First-principles data

formula; space group; case; method; remark; result
hydroxyl-covered monoclinic ZrO2(-111) with a bridging OH density of 4.5 × 10¹⁴ cm⁻²; -; "surface Zr atom (bonded to 6 O, and to O of the adsorbate; 1.5 Å below the adsorbate-free surface's top heavy atom) beside intact adsorbed tBuCOOH, coverage 0.75 per nm²"; r2SCAN ΔSCF on r2SCAN+rVV10 geometries; "its lab check passed, but had no case like this; at best metastable, as a reacted form is lower; less sure for a transition metal in a compound"; "core-level Zr 3d5/2 binding-energy shift (relative to the substrate's own line) -0.11 eV; initial-state part of the Zr 3d5/2 shift (relative to the substrate's own line) -0.22 eV; final-state (screening) part of the Zr 3d5/2 shift (relative to the substrate's own line) 0.11 eV"
step [CH3][N]1[Si]2[N]([CH3])[C]12[CH3]* -> cyclo[C(CH3)N(CH3)SiN(CH3)]* on Co(0001); -; -; rev-vdW-DF2; not checked against measurements; reaction energy (each species adsorbed separately) 0.31 eV
ordered Hf0.5Zr0.5O2; Pc, monoclinic; (C_{O} + W_{Hf}) complex, polar orthorhombic phase, Hf and Zr in alternate (001) planes, charge +1, spin 1/2, on the O site with 2 Hf and 1 Zr at a mean 2.11 Å, about C1 symmetry, nucleus: Hf with 6 O at 2.03 to 2.23 Å and 1 C at 2.36 Å, 2.36 Å from the atom with the most spin; r2SCAN on HSE06 geometries; "hardly checked against measurements for such a metal; this charge is never the stable one; the isotropic part lacks core polarization"; "isotropic ¹⁷⁷Hf hyperfine coupling a -13.2 MHz; axial ¹⁷⁷Hf hyperfine coupling b (A∥ = a + 2b) -0.65 MHz"
Ta-O bond breaking by H2PO4⁻(aq) in Ta2O5 modeled as a TaO(OH)2-OTaO(OH)2 cluster; -; 3 further explicit waters, etchant at 1 mol/L, a path on which the metal first binds the new group; ωB97M-V/C-PCM//B3LYP-D4; "this method missed its lab check; includes the metal's uptake of water; the metal may hold too few waters; forms with a further bridge, which can be much lower, were left out"; Gibbs energy of the product complex relative to the separated reactants (25 °C) -124.6 kJ/mol
O vacancy near the HfO2/SiO2/Si0.75Ge0.25(001) interface (Si0.75Ge0.25 strained to Si); -; 2.5 Å into the amorphous SiO2 from interface 1, the upper (001) face of Si0.75Ge0.25 against SiO2, at a site bonded to 2 Si; hybrid DFT (HSE06); one site in one model; "net spin moment (charge state +1) 1 μB; shortest distance across the vacancy, Si-Si (charge state +1) 4.34 Å; largest Hirshfeld spin of one atom, on Si (charge state +1) 0.68 μB"
the reaction Ir(acac)(CO)2* → Ir(acac)(CO)* + CO* on Ir(111) precovered with 2.5 acac per nm²; -; 1.61 nm² cell, acac: acetylacetonate; harmonic transition-state theory on RPBE//rev-vdW-DF2; "may be too fast, as any rise to the separated fragments isn't counted; the reactant is unbound in this method, so this means little"; "log10 of the forward rate constant in s⁻¹ (200 °C) 13.0; log10 of the forward rate constant in s⁻¹ (300 °C) 13.1; log10 of the forward rate constant in s⁻¹ (400 °C) 13.1"
*W(C6H6) → *W + *C6H6 on W(110); -; -; optB88-vdW//rev-vdW-DF2; "the same calculation in rev-vdW-DF2 missed its lab check; an adsorbate's ring lies on the surface, and has nearly left its metal"; activation barrier from the adsorbed reactant 0.33 eV
amorphous In-Ga-Zn oxide (In:Ga:Zn = 3:1:2); -; "Zn atom (bonded to 4 O; 2.50 Å from the defect) at an O vacancy holding two H (charge +2; as one H on metal and a hydroxyl; the missing O was bonded to 1 In and 2 Zn; nearest metals Zn at 1.9 Å, Zn at 2.0 Å, In at 2.1 Å, In at 3.3 Å and Ga at 3.4 Å)"; DFT (r2SCAN); "such values missed their lab check; a learned potential made the glass"; "quadrupole coupling C_Q of ⁶⁷Zn 18.5 MHz; field-gradient asymmetry η 0.86"
La/Ta-codoped ZrO2 in the antipolar Pbca phase, 6.25 cation% La and 6.25 cation% Ta; -; clamped to the polar phase's (001) plane at +2% biaxial strain, in its own lowest orientation, one quasi-random Zr28La2Ta2O64 cell; DFT (r2SCAN); not checked against measurements; energy relative to the polar Pca21 film -5.8 meV per formula unit
Ga_Mg-doped MgZnO2 (Pmc21) at 12.5% site fraction, 2.6×10²¹ Ga/cm³; -; ordered alloy, periodic array of neutral dopants, at the undoped r2SCAN lattice, no spin-orbit coupling; TASK on r2SCAN geometries; not checked against measurements; dopant scattering potential for electrons (rms matrix element times cell volume, between states 0.96 Å⁻¹ apart and 1.88 eV from the band edge) 73 eV Å³
clean Ge(100)-p(2×2) with buckled dimers; -; "F atom (bonded to C; F-C 1.34 Å; one of 2 alike) of intact adsorbed hexafluorobutadiene, coverage 0.78 per nm²"; PBEsol ΔSCF on r2SCAN+rVV10 geometries; not checked against measurements; core-level F 1s binding-energy shift (relative to F bonded to C in gaseous C4F6, F-C 1.35 Å) -1.75 eV
reaction Hf(CH3O)(MeCp)2(NH)* → Hf(CH3O)(MeCp)2* + NH* on Hf/N-terminated HfN(100); -; -; harmonic transition-state theory on r2SCAN+rVV10//rev-vdW-DF2; the same calculation in rev-vdW-DF2 missed its lab check on barriers; "log10 of the forward rate constant in s⁻¹ (200 °C) -1.2; log10 of the forward rate constant in s⁻¹ (300 °C) 1.0; log10 of the forward rate constant in s⁻¹ (400 °C) 2.6; log10 of the backward rate constant in s⁻¹ (300 °C, per site at unit coverages) 10.9"
otherwise hydrogen-covered silicon (111) face; -; band of the antisymmetric deformation of SiH3 bonded to Si (4 modes per cell) at the reacting site after the step Si2H6(g) → SiH3* + SiH3* (at two neighbouring top atoms (bare Si and bare Si)), 1.2 nm² cell; rev-vdW-DF2; "not checked against measurements; the product may have lower forms"; infrared intensity (per cell, field normal to the surface) 0.2 km/mol
cuprite (red copper oxide); -; Cl_{O}, net spin 1 μB at charge 0 and 0 μB at charge -1, in a metastable form at charge 0; HISS; "it has rearranged away from the named sites; one charge is never the lowest (negative U); one vibration describes it poorly; such barriers missed their lab check, and real ones can be far lower"; Marcus capture barrier (hole capture at charge -1) 0.23 eV
amorphous indium zinc oxide with an atomic In:Zn ratio of 1:1; -; "In atom (with a share of the trapped electrons; neighbours O at 2.11, 2.11 and 2.18 Å; nearest metal Zn at 2.90 Å; 1.37 Å from the defect) at an O vacancy (charge 0; the missing O was bonded to 2 In and 2 Zn; nearest metals In at 1.4 Å, Zn at 1.7 Å, In at 2.6 Å, Zn at 2.7 Å and Zn at 3.0 Å)"; r2SCAN ΔSCF; "not checked against measurements; a learned potential made the glass; it may ionize in a larger cell"; core-level In 3d binding-energy shift (relative to its element's mean in the defect-free film) -0.46 eV
quartz (silicon(IV) oxide); P3221, trigonal; (F_{O} + Vac_{O}) complex, net spin 1 μB at charge 0 and 0 μB at charge -1, in a metastable form at charge 0; hybrid DFT (HSE06); it has rearranged away from the named sites; "mass-weighted displacement ΔQ between the charge states (0/-1) 7.34 amu^½ Å; largest displacement of an atom between the charge states (0/-1) 0.75 Å"
rutile tin(IV) oxide; -; Fe_{Sn}, net spin 3 μB at charge +1 and 4 μB at charge 0; DD-r2SCAN + one-dimensional multiphonon theory with HSE06 coupling; "from an extrapolated curve; other routes probably dominate; such values missed their lab check badly, and real capture can be far faster"; direct multiphonon capture cross-section at 300 K (hole capture at charge 0) 1.4e-17 cm²
H_i near the SiO2/Si0.75Ge0.25(110) interface, Si0.75Ge0.25 strained to Si; -; 9.4 Å into the Si0.75Ge0.25 from interface 2, bonded to 1 Ge + 1 Si at charge +1, bonded to 1 Si at charge -1; DFT (r2SCAN); "one site in one model; includes a wider rearrangement of the stack; its depth differs with its charge; the same calculation in HSE06 missed its lab check"; effective correlation energy U (charge 0) -0.27 eV
amorphous gallium zinc oxide with an atomic Ga:Zn ratio of 1:2; -; O atom (neighbours Ga at 1.83 Å (which has 4 O), Ga at 1.87 Å (4 O), Zn at 2.03 Å (4 O)), defect-free, quenched sample 6; DFT (r2SCAN); "not checked against measurements; a learned potential made the glass"; initial-state O 1s binding-energy shift (relative to its element's mean in the defect-free film) 0.45 eV
gadolinium–titanium co-doped tetragonal Hf0.5Zr0.5O2 (P42/nmc), on 6.25% and 3.12% of cation sites respectively, with 1.56% of O sites vacant as compensation; -; stress-free, one quasi-random Zr15Hf14Gd2TiO63 cell; DFT (LDA); not checked against measurements; mean optical permittivity 5.39
interstitial hydrogen in amorphous tin zinc oxide (Sn:Zn = 1:1); -; 155-atom sample no. 2, Fermi level at the conduction band minimum, against ½H2; hybrid DFT (HSE06); "a learned potential made the glass; not checked against measurements"; formation energy at the most stable site (charge +1) -1.29 eV
O_i defect in amorphous In-Ga-Zn oxide, cation ratio In:Ga:Zn = 1:3:2; -; at a site where it rests at charge 0 as a peroxide ion, with O bonded to Ga at 1.88 Å, Zn at 2.05 Å, and O bonded to Zn at 2.13 Å, In at 2.21 Å, Fermi level at the conduction band minimum, against ½O2; DFT (r2SCAN); "a learned potential made the glass; not checked against measurements, and a related check on crystals missed; one site in one model; includes a lasting rearrangement of the glass"; "formation energy (charge 0) 0.66 eV; formation energy (charge -2) -1.17 eV"
gaseous HfCl; -; name: hafnium monochloride; binary-encounter-Bethe (BEB) theory on G0W0 levels//ωB97X-D3(BJ); not checked against measurements; "electron-impact ionization rate coefficient (Maxwellian electrons, kT = 2 eV) 1.7e-15 m³/s; electron-impact ionization rate coefficient (Maxwellian electrons, kT = 3 eV) 7.8e-15 m³/s; electron-impact ionization rate coefficient (Maxwellian electrons, kT = 5 eV) 3.1e-14 m³/s; electron-impact ionization rate coefficient (Maxwellian electrons, kT = 10 eV) 1.1e-13 m³/s"
atomic N adsorbed on Ru(0001) precovered with 2.9 tmm per nm²; -; 1.02 nm² cell, tmm: trimethylenemethane; optB88-vdW//rev-vdW-DF2; the same calculation in rev-vdW-DF2 missed its lab check on clean surfaces; "formation energy (against NH3(g) and H2(g)) -0.10 eV; change in adsorption energy from the clean surface (positive if weaker) 0.28 eV"
gas-phase silylation of the 1,5-cyclooctadiene complex Ru(CH2CHCH2)2(cod) with SiH4 to Ru(CH2CHCH2)(SiH3)(cod) + CH3CHCH2; -; cod: 1,5-cyclooctadiene; transition-state theory with Eckart tunneling on r2SCAN-D4//ωB97X-D3(BJ); "not checked against measurements; part of the path wasn't followed, so the barrier may be higher"; "log10 of the rate constant in cm³ molecule⁻¹ s⁻¹ (100 °C, high-pressure limit) -23.8; log10 of the rate constant in cm³ molecule⁻¹ s⁻¹ (200 °C, high-pressure limit) -21.4; log10 of the rate constant in cm³ molecule⁻¹ s⁻¹ (300 °C, high-pressure limit) -19.9; log10 of the rate constant in cm³ molecule⁻¹ s⁻¹ (400 °C, high-pressure limit) -18.8"
C vacancy with added 2 H near the interface of nitrided SiO2 on the polar faces of 4H-SiC; -; 3.8 Å into the 4H-SiC from interface 1, the Si face, (0001), of 4H-SiC against nitrided SiO2; DFT (r2SCAN); "one site in one model; not checked against measurements"; "binding energy (positive if bound) relative to 2 free H atoms (Fermi level at mid-gap of 4H-SiC) 4.96 eV; binding energy (positive if bound) relative to 2 free H atoms (Fermi level at the CBM of 4H-SiC) 4.08 eV"
bare (10-10) surface of GaN; -; ordered monolayer of the amine C6H7N (R-NH2 → RNH2*, R = phenyl), 3.04 molecules per nm², 1 per cell; BEEF-vdW on rev-vdW-DF2 geometries; "this kind of calculation missed its lab check; such changes were mostly too negative; protons moved, so the layer isn't quite the equation's product"; change in work function on coating (the step in the vacuum level, with no band bending) -0.99 eV
bulk ZnSe (F-43m) in which Li substitutes for 6.25% of the Zn (N_Li = 1.4×10²¹ cm⁻³); -; periodic array of neutral dopants, at the undoped r2SCAN lattice, no spin-orbit coupling; HSE06 on r2SCAN geometries; this method missed its lab check; computed change in the band gap on doping (between the host-like band edges) 0.106 eV
diamond (Fd-3m structure) in which silicon substitutes for 3.12% of the carbon atoms (5.5×10²¹ impurities per cubic centimeter); -; periodic array of neutral dopants, at the undoped r2SCAN lattice, no spin-orbit coupling; DFT (r2SCAN); not checked against measurements; number of free carriers per dopant in the host's bands 0.00
an N dangling bond (backed by three Ga) near the interface of HfO2 on GaN(0001); -; 1.2 Å into the GaN from interface 2, the N face, (000-1), of GaN against HfO2, total charge +1, reaction: among the atoms of N-H + H on an anion, a step that breaks N-H and O-H and forms N-H and O-H; HISS; "one path at one site in one model; a more direct path may be much lower; not checked against measurements"; energy of the transition state relative to the neutral dangling bond alone, H2 in the gas and a hole at the valence edge of GaN -3.08 eV
zinc-blende gallium monoarsenide; -; (B_{Ga} + Ga_{As}) complex, charge +1, spin 1/2, about Cs symmetry, nucleus: Ga with 1 B at 2.09 Å and 2 Ga at 2.57 Å, part of the defect and with the most spin; hybrid DFT (HSE06); "probably depends on the cell's size; the isotropic part lacks core polarization"; "principal ⁶⁹Ga hyperfine value (smallest in size) 69.1 MHz; principal ⁶⁹Ga hyperfine value (middle in size) -154 MHz; principal ⁶⁹Ga hyperfine value (largest in size) -171 MHz"
ZrCl4 on clean Ni(100); -; coverage 1.04 per nm², intact; rev-vdW-DF2; the same calculation in r2SCAN+rVV10 missed its lab check; adsorption energy (negative if bound) -2.67 eV